Calculated properties

N + S system (two neutral atoms in free space), lowest electronic state found, relative to the separate atoms | scalar-relativistic CCSD(T) (remark: not checked against measurements) | energy relative to the separated atoms at R = 0.1 Å 8465.5 eV | energy relative to the separated atoms at R = 0.125 Å 5952.1 eV | energy relative to the separated atoms at R = 0.15 Å 4409.5 eV | energy relative to the separated atoms at R = 0.2 Å 2665.5 eV | energy relative to the separated atoms at R = 0.25 Å 1716.4 eV | energy relative to the separated atoms at R = 0.3 Å 1144.0 eV
He + Bi system (two neutral atoms in free space), lowest electronic state found, relative to the separate atoms | scalar-relativistic r²SCAN (remark: not checked against measurements; lacks spin-orbit coupling, which matters here) | energy relative to the separated atoms at R = 3.25 Å 0.046 eV
Cu + Zr system (two neutral atoms in free space), lowest electronic state found, relative to the separate atoms | scalar-relativistic LDA (remark: not checked against measurements) | energy relative to the separated atoms at R = 0.6 Å 1014.4 eV | energy relative to the separated atoms at R = 0.7 Å 548.1 eV | energy relative to the separated atoms at R = 0.8 Å 309.7 eV | energy relative to the separated atoms at R = 0.9 Å 183.5 eV | energy relative to the separated atoms at R = 1 Å 112.0 eV | energy relative to the separated atoms at R = 1.1 Å 69.03 eV
C + Tl system (two neutral atoms in free space), lowest electronic state found, relative to the separate atoms | scalar-relativistic CCSD(T) (remark: not checked against measurements) | energy relative to the separated atoms at R = 0.2 Å 7675.8 eV | energy relative to the separated atoms at R = 0.3 Å 3130.4 eV | energy relative to the separated atoms at R = 0.35 Å 2117.6 eV | energy relative to the separated atoms at R = 0.4 Å 1482.6 eV | energy relative to the separated atoms at R = 0.45 Å 1071.9 eV | energy relative to the separated atoms at R = 0.5 Å 793.6 eV